Computed values

Q: What does HSE06 give for Ag_Te point defect in suspended monolayer 2H-MoTe2 (remark: such sites, shapes and spins missed their lab check)?
A: The net spin moment (charge +1) is 0.0 μB, the distance from the Ag atom to its nearest neighbour, Mo (charge +1) is 2.85 Å, the Bader charge of the Ag atom (charge +1) is -0.02 e, the net spin moment (charge 0) is 1 μB, the distance from the Ag atom to its nearest neighbour, Mo (charge 0) is 2.83 Å and the Bader charge of the Ag atom (charge 0) is -0.04 e.

Task: estimate the r²SCAN on r²SCAN+rVV10 geometries result for the reaction B-O + HF → B-F + H-O of one molecule with one B-O bond in borophosphosilicate glass with three B and two P to 14 Si (modelled as Si28B6P4O75) (at one 1.36 Å bond picked for a low transition state, with the attacked B bonded to 3 O, and the leaving O to 1 B and 1 Si at an angle of 139° to the bond) (remark: not checked against measurements; the glass is a bond-switching model).
Answer: energy of the molecule beside the bond before it reacts (relative to the free gas and the empty glass) -0.34 eV

Q: What does PBEsol + transition-state theory with r²SCAN vibrations give for IrSi (Pnma) (stoichiometric crystal) (remark: the same calculation in r2SCAN missed its lab check on diffusion in compounds; the perfect crystal would probably distort at 0 K; the crystal distorts easily, so it may depend on the cell; may not be converged with the cell's size; a lower path may exist)?
A: The Arrhenius activation energy at 300 °C of the net-transport (not tracer) diffusivity of Ir (along b) is 3.63 eV, the log10 of the net-transport (not tracer) diffusivity of Ir in cm²/s at 100 °C (along b) is -53.3, the log10 of the net-transport (not tracer) diffusivity of Ir in cm²/s at 300 °C (along b) is -36.2 and the log10 of the net-transport (not tracer) diffusivity of Ir in cm²/s at 400 °C (along b) is -31.5.

Task: estimate the r²SCAN result for interstitial H at the B20 CoSi(001)/N-terminated TiN(111) interface (one impurity atom per 1.15 nm², near-coincidence match of 6:15 surface cells, in-plane rotation 0°, misfit accommodated by straining TiN 1.5% and -2.4%) (remark: not checked against measurements; an idealized interface, with no sites tried inside the TiN; may not be fully relaxed; the host has moments that may be an artifact; the interface was relaxed in a higher electronic state).
Answer: segregation energy from an interstitial site in bulk CoSi (negative if bound) (most stable site) -0.85 eV

Task: estimate the HISS result for an O vacancy near the interface of amorphous HfO2 on amorphous InGa3Zn2O8 (6.3 Å into the amorphous InGa3Zn2O8 from interface 1, total charge +1, reaction: H in the O vacancy → the vacancy + H on a nearby anion) (remark: one path at one site in one model; the products have a lower arrangement; not checked against measurements).
Answer: reverse barrier 1.28 eV and reaction energy (final less initial state) 0.08 eV

Task: estimate the rev-vdW-DF2 result for the decomposition of adsorbed Al(N(CH3)2)3Cl to adsorbed Al(N(CH3)2)2Cl and adsorbed N(CH3)2 on Al3Ti(110) with Al termination (remark: this method missed its lab check).
Answer: activation barrier from the adsorbed reactant 0.46 eV

Q: What does LAK on r²SCAN geometries give for an H atom (neighbours Zn at 1.66 Å (which has 4 O), Ga at 1.92 Å (4 O); nearest O at 2.10 and 2.51 Å) with the most spin in its sphere at interstitial H (charge 0; as H on metal; nearest metals Zn at 1.7 Å, Ga at 1.9 Å, In at 2.9 Å, Ga at 3.1 Å and In at 3.1 Å) in amorphous In-Ga-Zn oxide (In:Ga:Zn = 2:2:1) (remark: a learned potential made the glass; the structure isn't a minimum in HSE06; this form is never the stable one in HSE06)?
A: The net s spin on the atom (in its PAW sphere) is 0.163 electrons.

Task: estimate the LAK on r²SCAN geometries result for an O atom (bonded to 4 In; 3.81 Å from the defect) at interstitial H (charge +1; as a hydroxyl; nearest metals In at 2.6 Å, In at 2.7 Å, In at 2.8 Å, Ga at 2.9 Å and In at 3.5 Å) in amorphous indium-gallium oxide (3:1 In:Ga) (remark: such values missed their lab check; a learned potential made the glass).
Answer: quadrupole coupling C_Q of ¹⁷O 1.99 MHz

Task: estimate the RPBE//rev-vdW-DF2 result for CH3NH adsorbed on Si-terminated MnP-type RhSi(011) (axes b < a < c) (remark: the same calculation in rev-vdW-DF2 missed its lab check).
Answer: formation energy (against CH4(g), NH3(g) and H2(g)) 0.56 eV

Q: What does PBEsol give for YNiAl2 (Cmcm, no. 63) (r2SCAN-relaxed structure, a < c < b)?
A: The mean Fermi velocity is 5.11 ×10⁵ m/s.

Task: estimate the harmonic transition-state theory on optB88-vdW//rev-vdW-DF2 result for AlO* dissociation to Al* and O* on the Mo(110) surface (remark: the same calculation in rev-vdW-DF2 missed its lab check on barriers; the saddle has no imaginary mode on a rigid slab).
Answer: log10 of the forward rate constant in s⁻¹ (200 °C) 10.6, log10 of the forward rate constant in s⁻¹ (300 °C) 11.0, log10 of the forward rate constant in s⁻¹ (400 °C) 11.2 and log10 of the backward rate constant in s⁻¹ (300 °C, per site at unit coverages) 8.8

Task: estimate the ωB97X-D3(BJ) result for the gas-phase formation of TiBr3Cl and HBr from TiBr4 and HCl by protonolysis.
Answer: reaction entropy at 298 K and 1 bar 15.2 J/(mol K) and zero-point contribution to the reaction enthalpy -0.7 kJ/mol

Task: estimate the ωB97M-V//ωB97X-D3(BJ) result for the electron-induced cleavage of a free GaBr3(CO) molecule into neutral GaBr3, the CO⁺ fragment ion and 2 outgoing electrons (remark: not checked against measurements).
Answer: thermochemical threshold energy at 0 K 14.46 eV

Task: estimate the r²SCAN result for polar Pca2₁ orthorhombic Hf0.5Zr0.5O2 (film orientation (001), biaxial strain +3%, alloy model: one Hf16Zr16O64 SQS, domain state: single, tensor axes: 1 = long axis, 3 = P direction from the fluorite reference) (remark: not checked against measurements).
Answer: elastic constant C44 81 GPa, elastic constant C55 36 GPa and elastic constant C66 82 GPa

Q: What does HISS give for fluorine interstitial (F_i) in a-In-Ga-Zn-O with In:Ga:Zn = 3:1:2 (site of a twofold-coordinated fluoride anion at charge -1, F–Ga and F–In distances of 1.99 and 2.28 Å respectively, Fermi energy at the conduction band edge, with respect to ½F2) (remark: a learned potential made the glass; not checked against measurements; one site in one model)?
A: The formation energy (charge -1) is -3.44 eV.

Q: What does LDA give for wurtzite GaN co-doped with Zn (8.33% of cation sites) and Hf (8.33% of cation sites) (fully relaxed, single Ga40Zn4Hf4N48 SQS) (remark: not checked against measurements)?
A: The lattice constant a is 3.193 Å and the lattice constant c is 5.155 Å.

Q: What does CCSD(T)//ωB97X-D3(BJ) give for the gas-phase dissociative electron attachment e⁻ + TeEtF → TeF⁻ + C2H5 (remark: not checked against measurements)?
A: The thermochemical threshold energy at 0 K is 0.11 eV.

Q: What does r²SCAN+rVV10//rev-vdW-DF2 give for decomposition of adsorbed Ru(PF3)5 to adsorbed Ru(PF3)4 and adsorbed PF3 on the Ru(0001) surface (remark: this method puts whole depositions too far uphill)?
A: The reaction energy (each species adsorbed separately) is -3.44 eV.

Task: estimate the r²SCAN+rVV10 result for polar orthorhombic HfO2 (space group Pca2_1) with 3.12% of the cations replaced by Si and 3.12% by Ti (zero stress, single Hf30SiTiO64 SQS, single domain, axis 1 ∥ long axis, axis 3 ∥ P (fluorite reference)) (remark: not checked against measurements).
Answer: elastic constant C11 316 GPa, elastic constant C22 385 GPa, elastic constant C33 392 GPa, elastic constant C23 124 GPa, elastic constant C13 87 GPa and elastic constant C12 112 GPa

Task: estimate the r²SCAN+rVV10 result for one N atom + pristine 1L-MoS2 (1H phase, no substrate) (remark: bonds of the sheet break open; a trap on the path costs more to leave; the atom probably desorbs more easily than it passes).
Answer: zero-point correction to the barrier to pass through the sheet from where it lands 0.02 eV

Q: What does BEEF-vdW on rescaled rev-vdW-DF2 geometries give for a substitutional boron impurity on a host site 2.2 Å below the stepped (211) face of rhodium (boron relaxes away from the ideal site) (remark: the same calculation in rev-vdW-DF2 missed its lab check on pure metals)?
A: The substitution energy (B taken from gaseous BH3 minus 3/2 H2, Rh returned to solid Rh) is -0.48 eV and the segregation energy (from the like site 4.5 Å deep, negative if this site is favored) is -0.74 eV.

Task: estimate the TASK on r²SCAN+rVV10 geometries result for an MFM capacitor at 0 V (ferroelectric: tetragonal P4mm PbZr0.5Ti0.5O3 (001), both electrodes: Pt (001)) (17 cation planes thick, ending in PbO, ordered alloy, fcc Pt strained to fit the film, abrupt single-domain model) (remark: the same calculation in HSE06 missed its lab check).
Answer: electron barrier (interface that the polarization points away from) 2.31 eV, electron barrier (interface that the polarization points toward) 1.76 eV, hole barrier (interface that the polarization points away from) 1.10 eV and hole barrier (interface that the polarization points toward) 1.65 eV

Q: What does B2GP-PLYP-D3(BJ)//ωB97X-D3(BJ) give for bond scission in a free Pt(PF3)2 molecule to form Pt(PF3) and PF3 (remark: not checked against measurements)?
A: The bond dissociation energy at 0 K is 1.96 eV.

Q: What does r²SCAN ΔSCF give for an In atom (with a share of the trapped electrons; neighbours O at 2.14, 2.18, 2.18 and 2.35 Å; nearest metal In at 2.80 Å; 4.04 Å from the defect) at interstitial H (charge -1; as a hydroxyl; nearest metals In at 2.6 Å, In at 2.7 Å, Zn at 2.8 Å, Ga at 2.8 Å and Zn at 3.2 Å) in amorphous In-Ga-Zn oxide (In:Ga:Zn = 2:1:1) (remark: not checked against measurements; a learned potential made the glass; it may ionize in a larger cell; metals trap two of the electrons, and in HSE06 such forms are almost never as stable as charge +1; without the cell's charged background, about 0.2 eV higher per unit of positive charge)?
A: The core-level In 3d binding-energy shift (relative to its element's mean in the defect-free film) is -0.73 eV.

Q: What does ωB97M-V//PBE0-D3(BJ) give for the gas-phase reaction BiH2(NCO) → BiH2 + NCO (remark: not checked against measurements)?
A: The bond dissociation enthalpy at 298 K is 275.3 kJ/mol, the Gibbs energy of reaction at 298 K and 1 bar is 232 kJ/mol, the Gibbs energy of reaction at 500 K and 1 bar is 201 kJ/mol and the Gibbs energy of reaction at 700 K and 1 bar is 171 kJ/mol.

Q: What does ωB97M-V//ωB97X-D3(BJ) give for the gas-phase dissociative electron attachment e⁻ + Ge(NMe2) → Ge⁻ + NMe2 (remark: not checked against measurements)?
A: The thermochemical threshold energy at 0 K is 1.98 eV.

Task: estimate the rev-vdW-DF2//r²SCAN+rVV10 result for MeSO3H adsorbed on Si(100)-(2×1), with one H on each dimer atom (coverage 0.85 per nm², intact) (remark: not checked against measurements).
Answer: adsorption energy (negative if bound) -0.39 eV

Q: What does r²SCAN give for HfCo2Si2 (I4/mmm, no. 139) (DFT-r2SCAN optimised crystal structure)?
A: The ballistic conductance per area (across the (001) plane) is 0.749 ×10¹⁵ S/m², the ballistic conductance per area (across the (100) plane) is 0.500 ×10¹⁵ S/m², the ballistic conductance per area (across the (110) plane) is 0.479 ×10¹⁵ S/m², the ballistic conductance per area (across the (101) plane) is 0.534 ×10¹⁵ S/m² and the ballistic conductance per area (across the (111) plane) is 0.509 ×10¹⁵ S/m².

Task: estimate the LDA result for rutile TiO2 with 3 Ti replaced by Hf in a supercell of 8 formula units (one special quasirandom structure, stress-free, Imm2 symmetry, parent rutile axes with a ≤ b) (remark: not checked against measurements; undoped rutile TiO2 comes out much too soft; includes local shifts around the defects).
Answer: mean polar displacement of Ti along a 0.080 Å, mean polar displacement of Ti along b 0.080 Å and mean polar displacement of Ti along c 0.000 Å

Q: What does rev-vdW-DF2//r²SCAN+rVV10 give for the etch step Cl2(g) → Cl (on 1 O and 1 Ti) + Cl (on 1 Ti) (Cl2 breaking its Cl-Cl bond) on (001)-oriented tetragonal SrTiO3 with a clean TiO2-terminated surface (1.21 nm² surface cell) (remark: not checked against measurements; a lower path may exist)?
A: The activation barrier (from the adsorbed state) is 0.30 eV, the transition-state energy (relative to the separated reactants) is -0.31 eV and the reverse barrier is 0.64 eV.

Q: What does r²SCAN+rVV10 give for tetragonal (P42/nmc) HfO2 with Nd on 6.25% of the cation sites and compensating vacancies on 1.56% of the O sites (clamped to the polar phase's (111) plane at -2% biaxial strain, in its own lowest orientation, one quasi-random Hf30Nd2O63 cell) (remark: the tetragonal cell is distorted, and is tetragonal only on average)?
A: The mean Bader charge of Nd is 2.21 e, the mean Bader charge of Hf is 2.73 e and the mean Bader charge of O is -1.37 e.

Task: estimate the HISS result for an O vacancy with added 2 H near the interface of amorphous Al2O3 on amorphous InGa3Zn2O8 (5.2 Å into the amorphous Al2O3 from interface 1) (remark: one site in one model; one charge is only metastable; the passivant doesn't stay bonded at the defect; the same calculation in HSE06 missed its lab check).
Answer: transition level above valence band of amorphous InGa3Zn2O8 (+4/+3) 5.05 eV